Formula & System & Functional & Remark & Result \\
\hline
Si(100)-(2×1), with one H on each dimer atom, carrying the product of Si-H* + Ru(C6H6)(chd) → Si-Ru(C6H6)(chd·H)* & reaction Ru(C6H6)(chd·H)* + H2 → Ru(chd·H)(H2)* + C6H6 (with the co-reactant's H-H bond parted), 1.18 nm² surface unit cell, gas-phase pressure of 10 Pa & transition-state theory on r2SCAN+rVV10 & not checked against measurements; a higher saddle may lie on the way; a lower path may exist; with estimated vibrations & Arrhenius activation energy of the reaction from the adsorbed state (250 °C) 0.92 eV; log10 of the prefactor of the reaction from the adsorbed state in s⁻¹ (250 °C) 11.4; log10 of the rate constant of the reaction from the adsorbed state in s⁻¹ (250 °C) 2.6; log10 of the reaction probability per collision (250 °C) -9.9 \\
clean TiN(100) & reaction Ru(EtCp)2 → C14H17Ru* + H* (by C-H scission, on the surface's metal atoms; Ru(EtCp)2 = bis(ethylcyclopentadienyl)ruthenium) at a full inhibitor layer of butanoic acid (bound by nPrCOOH → C4H7O2* + ½ H2; 5.6 per nm²), 1.78 nm² surface unit cell, gas-phase pressure of 10 Pa & transition-state theory on rev-vdW-DF2//r2SCAN+rVV10 & not checked against measurements; from a constrained structure, not a true saddle; with estimated vibrations & Arrhenius activation energy of the reaction from the adsorbed state (250 °C) 4.71 eV; log10 of the rate constant of the reaction from the adsorbed state in s⁻¹ (250 °C) -31.9; log10 of the reaction probability per collision (250 °C) -46.2 \\
hydroxylated hexagonal La2O3(0001), with 10.0 OH per nm² & reaction MoO2Cl2 → MoO2Cl* + Cl*, 1.20 nm² cell, gas at 10 Pa & transition-state theory on rev-vdW-DF2//r2SCAN+rVV10 & this method missed its lab check on sticking probabilities; a higher saddle may lie on the way; an unconfirmed saddle; includes a surface proton's move; other bonds change too; the slab has a lower form; the surface has many forms, and lower ones may exist; with estimated vibrations & Arrhenius activation energy of the reaction from the adsorbed state (250 °C) 0.15 eV; log10 of the rate constant of the reaction from the adsorbed state in s⁻¹ (250 °C) 12.0; log10 of the forward rate per site in s⁻¹, ignoring the reverse reaction (250 °C) 4.2 \\
wz-CoO(0001) with 5.7 bridging OH nm⁻², as a model of the native oxide on cobalt & reaction O-H* + Hf(NMe2)4 → O-Hf(NMe2)3* + HNMe2 (Hf(NMe2)4 = tetrakis(dimethylamido)hafnium) at a full inhibitor layer of (dimethylamino)trimethylsilane (bound by SiMe3(NMe2) + H* → SiC3H9* + C2H7N; 2.8 per nm²), less one molecule per cell,, 1.40 nm² surface unit cell, gas-phase pressure of 10 Pa & transition-state theory on rev-vdW-DF2//r2SCAN+rVV10 & not checked against measurements; this method nearly closes the oxide's gap; with estimated vibrations & Arrhenius activation energy of the reaction from the adsorbed state (250 °C) 0.01 eV; log10 of the rate constant of the reaction from the adsorbed state in s⁻¹ (250 °C) 13.0; log10 of the reverse rate constant in s⁻¹ (250 °C) 5.2; log10 of the reaction probability per collision (250 °C) -9.7 \\
amorphous SiO$_2$ with 4.1 OH/nm² & reaction O-H* + Ir(MeCp)(chd) → O-Ir(chd)* + MeCpH (Ir(MeCp)(chd) = (1,3-cyclohexadiene)(methylcyclopentadienyl)iridium) at a full inhibitor layer of (dimethylamino)trimethylsilane (bound by SiMe3(NMe2) + H* → SiC3H9* + C2H7N; 2.8 per nm²), 1.45 nm² surface unit cell, gas-phase pressure of 10 Pa & transition-state theory on HSE06-D3(BJ)//r2SCAN+rVV10 & not checked against measurements; from a constrained structure, not a true saddle; one patch of a glass that a learned potential made; the slab has a lower form; with estimated vibrations & Arrhenius activation energy of the reaction from the adsorbed state (250 °C) 4.14 eV; log10 of the rate constant of the reaction from the adsorbed state in s⁻¹ (250 °C) -26.3; log10 of the reaction probability per collision (250 °C) -39.1 \\
clean W(110) surface & reaction Hf(NMe2)4 → C8H23HfN4* + H* (by C-H scission; Hf(NMe2)4 = tetrakis(dimethylamido)hafnium) at a full inhibitor layer of benzoic acid (bound by PhCOOH → C7H5O2* + ½ H2; 2.0 per nm²), 1.48 nm² surface unit cell, gas-phase pressure of 10 Pa & transition-state theory on r2SCAN+rVV10 & not checked against measurements; with estimated vibrations & Arrhenius activation energy of the reaction from the adsorbed state (250 °C) 0.69 eV; log10 of the prefactor of the reaction from the adsorbed state in s⁻¹ (250 °C) 8.5; log10 of the rate constant of the reaction from the adsorbed state in s⁻¹ (250 °C) 1.9; log10 of the reverse rate constant in s⁻¹ (250 °C) 3.8; log10 of the reaction probability per collision (250 °C) -9.6 \\
amorphous Al$_2$O$_3$ with 7.2 OH/nm² & reaction [C8H19O3P]* + Mo(CO)6 → [C8H19O3P]Mo(CO)5* + CO at a full inhibitor layer of octylphosphonic acid (bound by OctPO3H2 → OctPO3H2*; 4.5 per nm²), 1.11 nm² surface unit cell, gas-phase pressure of 10 Pa & transition-state theory on ωB97M-V//r2SCAN+rVV10 & not checked against measurements; from a constrained structure, not a true saddle; one patch of a glass that a learned potential made; the reference layer relaxed to a lower form; the slab has a lower form; with estimated vibrations & Arrhenius activation energy of the reaction from the adsorbed state (250 °C) 4.93 eV; log10 of the rate constant of the reaction from the adsorbed state in s⁻¹ (250 °C) -35.3; log10 of the reaction probability per collision (250 °C) -47.3 \\
clean Cu(111) surface & reaction Ir(MeCp)(chd) → C12H14Ir* + H* (by C-H scission; Ir(MeCp)(chd) = (1,3-cyclohexadiene)(methylcyclopentadienyl)iridium) at a full inhibitor layer of aniline (bound by aniline → C6H6N* + ½ H2; 5.4 per nm²), less one molecule per cell,, 1.48 nm² surface unit cell, gas-phase pressure of 10 Pa & transition-state theory on optB88-vdW//r2SCAN+rVV10 & not checked against measurements; with estimated vibrations & Arrhenius activation energy of the reaction from the adsorbed state (250 °C) 2.70 eV; log10 of the rate constant of the reaction from the adsorbed state in s⁻¹ (250 °C) -12.6; log10 of the reverse rate constant in s⁻¹ (250 °C) 9.2; log10 of the reaction probability per collision (250 °C) -24.3 \\
clean Ru(0001) surface & reaction HfCp2Me2 → C12H15Hf* + H* (by C-H scission; HfCp2Me2 = bis(cyclopentadienyl)dimethylhafnium) at a full inhibitor layer of 3-hexyne (bound by hexyne → C6H9* + ½ H2; 3.2 per nm²), less one molecule per cell,, 1.57 nm² surface unit cell, gas-phase pressure of 10 Pa & transition-state theory on optB88-vdW//r2SCAN+rVV10 & not checked against measurements; with estimated vibrations & Arrhenius activation energy of the reaction from the adsorbed state (250 °C) 1.67 eV; log10 of the rate constant of the reaction from the adsorbed state in s⁻¹ (250 °C) -5.5; log10 of the reverse rate constant in s⁻¹ (250 °C) 7.8; log10 of the reaction probability per collision (250 °C) -17.4 \\
amorphous WO3 with 4.1 OH per nm² (a model of tungsten's native oxide), carrying the product of Mo(PhEt)2 → Mo(PhEt)* + PhEt & reaction Mo(PhEt)* + H2 → Mo(H2)* + PhEt, 1.46 nm² surface unit cell, gas-phase pressure of 10 Pa & transition-state theory on rev-vdW-DF2//r2SCAN+rVV10 & not checked against measurements; a lower path may exist; from a constrained structure, not a true saddle; one patch of a glass that a learned potential made; the precursor's own reaction is doubtful; with estimated vibrations & Arrhenius activation energy of the reaction from the adsorbed state (250 °C) 1.15 eV; log10 of the rate constant of the reaction from the adsorbed state in s⁻¹ (250 °C) 1.1; log10 of the reaction probability per collision (250 °C) -11.9 \\
hydroxylated m-ZrO$_2$(-111) surface (4.5 bridging OH/nm²) & reaction O-[C3H9Si]* + HfCl4 → O-HfCl3* + [C3H9Si]Cl at a full inhibitor layer of (dimethylamino)trimethylsilane (bound by SiMe3(NMe2) + H* → SiC3H9* + C2H7N; 3.0 per nm²), 1.33 nm² surface unit cell, gas-phase pressure of 10 Pa & transition-state theory on ωB97M-V//r2SCAN+rVV10 & not checked against measurements; from a constrained structure, not a true saddle; the top may be a constrained point on the way into the layer; with estimated vibrations & Arrhenius activation energy of the reaction from the adsorbed state (250 °C) 0.74 eV; log10 of the rate constant of the reaction from the adsorbed state in s⁻¹ (250 °C) 3.4; log10 of the reaction probability per collision (250 °C) -10.3 \\
bare c-TaN(100) (distorted) & reaction MoCl5 → MoCl4* + Cl* at a full inhibitor layer of (dimethylamino)trimethylsilane (bound by SiMe3(NMe2) → SiC5H14N* + ½ H2; 1.9 per nm²), less one molecule per cell,, 1.54 nm² surface unit cell, gas-phase pressure of 10 Pa & transition-state theory on optB88-vdW//r2SCAN+rVV10 & not checked against measurements; its electronic state is in doubt; the ideal slab's distortion is peculiar to this cell; with estimated vibrations & Arrhenius activation energy of the reaction from the adsorbed state (400 °C) 0.74 eV; log10 of the rate constant of the reaction from the adsorbed state in s⁻¹ (400 °C) 7.6; log10 of the reverse rate constant in s⁻¹ (400 °C) 6.6; log10 of the forward rate per site in s⁻¹, ignoring the reverse reaction (400 °C) 4.1 \\
clean Mo(110) surface & reaction Ta(NtBu)(NMe2)3 → Ta(NtBu)(NMe2)2* + NMe2* (Ta(NtBu)(NMe2)3 = (tert-butylimido)tris(dimethylamido)tantalum) at a full inhibitor layer of (dimethylamino)trimethylsilane (bound by SiMe3(NMe2) → SiC5H14N* + ½ H2; 2.0 per nm²), less one molecule per cell,, 1.54 nm² surface unit cell, gas-phase pressure of 10 Pa & transition-state theory on rev-vdW-DF2//r2SCAN+rVV10 & not checked against measurements; with estimated vibrations & Arrhenius activation energy of the reaction from the adsorbed state (250 °C) 0.82 eV; log10 of the rate constant of the reaction from the adsorbed state in s⁻¹ (250 °C) 5.2; log10 of the reverse rate constant in s⁻¹ (250 °C) 7.7; log10 of the forward rate per site in s⁻¹, ignoring the reverse reaction (250 °C) 4.0 \\
hydroxylated (0001) face of hexagonal wurtzite ZnO with OH in bridging positions at 5.6 groups per nm² & reaction Ru(EtCp)2 → Ru(EtCp)* + EtCp* (Ru(EtCp)2 = bis(ethylcyclopentadienyl)ruthenium), 1.08 nm² surface unit cell, gas-phase pressure of 10 Pa & transition-state theory on HSE06-D3(BJ)//r2SCAN+rVV10 & r2SCAN+rVV10 missed its lab check on sticking probabilities; crowded by its periodic images; the polar slab has an unscreened field; the saddle covers only part of the step & Arrhenius activation energy of the reaction from the adsorbed state (250 °C) 1.65 eV; log10 of the rate constant of the reaction from the adsorbed state in s⁻¹ (250 °C) -2.9; log10 of the reverse rate constant in s⁻¹ (250 °C) 0.1; log10 of the forward rate per site in s⁻¹, ignoring the reverse reaction (250 °C) -6.2 \\
amorphous HfO$_2$ with 6.7 OH/nm² & reaction MoCl5 → MoCl4* + Cl* at a full inhibitor layer of trimethoxy(propyl)silane (bound by Si(nPr)(OMe)3 + H* → SiC5H13O2* + CH4O; 2.5 per nm²), 1.19 nm² surface unit cell, gas-phase pressure of 10 Pa & transition-state theory on rev-vdW-DF2//r2SCAN+rVV10 & not checked against measurements; from a constrained structure, not a true saddle; one patch of a glass that a learned potential made; with estimated vibrations & Arrhenius activation energy of the reaction from the adsorbed state (400 °C) 1.65 eV; log10 of the rate constant of the reaction from the adsorbed state in s⁻¹ (400 °C) -1.7; log10 of the reaction probability per collision (400 °C) -14.9 \\
Ge(100)-(2×1):H with one H per dimer atom & reaction Ge-H* + MoF6 → Ge-F* + MoHF5, 1.28 nm² surface unit cell, gas-phase pressure of 10 Pa & transition-state theory on rev-vdW-DF2//r2SCAN+rVV10 & this method missed its lab check on sticking probabilities; a higher saddle may lie on the way; an electron probably moves on adsorption; the path was followed in a higher electronic state & Arrhenius activation energy of the reaction from the adsorbed state (250 °C) 1.04 eV; log10 of the rate constant of the reaction from the adsorbed state in s⁻¹ (250 °C) 1.0 \\